## orthorhombic Mn-Rh compound Mn4Rh (Cmmm, #65)
r²SCAN results
remark: the magnetic order is undecided
net magnetic moment: 0.0 μB/atom

## Ca5IrCd4 (P-1)
r²SCAN results
net magnetic moment: 0.0 μB/atom

## GaB4O6N (P63mc)
r²SCAN results
net magnetic moment: 0.0 μB/atom

## alpha-mercury(II) sulfide (P3121, #152)
r²SCAN results
net magnetic moment: 0.0 μB/atom

## CaCu3Si4O12 (Im-3)
r²SCAN results
net magnetic moment: 0.1 μB/atom

## orthorhombic gallium(III) phosphate (C2221, #20)
PBE results
net magnetic moment: 0.0 μB/atom

## tetragonal ScBa3Se4Cl (I4/mcm, #140)
PBE results
net magnetic moment: 0.0 μB/atom

## monoclinic titanium niobium carbide (TiNb3C2) (Pm, #6)
r²SCAN+rVV10 results
net magnetic moment: 0.0 μB/atom

## monoclinic europium hafnium oxide (Eu2HfO5) (Cc, #9)
r²SCAN results
net magnetic moment: 1.5 μB/atom

## rhombohedral magnesium indium chromium sulfide (Mg2InCr3S8) (R-3m, #166)
r²SCAN results
net magnetic moment: 0.0 μB/atom

## tetragonal palladium tin phosphide (Pd5SnP) (P4/mmm, #123)
r²SCAN results
net magnetic moment: 0.0 μB/atom

## tetragonal NbBr4F (I4/m, #87)
r²SCAN+rVV10 results
net magnetic moment: 0.0 μB/atom

## triclinic iron molybdenum oxide (FeMo2O7) (P-1, #2)
r²SCAN+U results
net magnetic moment: 0.0 μB/atom

## trigonal AsTeCl (P3m1, #156)
r²SCAN+rVV10 results
net magnetic moment: 0.0 μB/atom

## cubic Rh-Ir-Al compound RhIrAl2 (Fm-3m, #225)
r²SCAN results
net magnetic moment: 0.0 μB/atom

## cubic Li-Ti-Tc compound LiTi2Tc (Fm-3m, #225)
r²SCAN results
net magnetic moment: 0.0 μB/atom